DFT results

* Al2CuNiCo (space group P3m1): EAM (force field) K_0 104 GPa
* In3GaP3Bi (space group Cm): MACE-MPA-0 (machine-learned potential) K_0 51 GPa
* AgRh2Sc (space group P4/mmm): GGA-PBEsol K_0 174 GPa
* Si5C2Ge3 (space group R3m): MACE-MPA-0 (machine-learned potential) K_0 79 GPa
* InB3P2Sb2 (space group C2): MACE-MPA-0 (machine-learned potential) K_0 90 GPa
* Ga4SrBa3Si4 (space group P-6m2): PET-OMAD-S (machine-learned potential) K_0 50 GPa
* Hg4MgSeTe4 (space group Imm2): PET-OMat-S (machine-learned potential) K_0 34 GPa
* half-Heusler IrNbGe: r²SCAN K_0 207 GPa
* ZnMg4O5 (space group R3m): GGA-PBEsol K_0 124 GPa
* PtHfO4 (space group I41md): HSEsol K_0 262 GPa
* Sc2MgTe4 (space group R-3m): rVV10 K_0 34 GPa
* WTa5Ti2 (space group C2): GGA-PBEsol K_0 190 GPa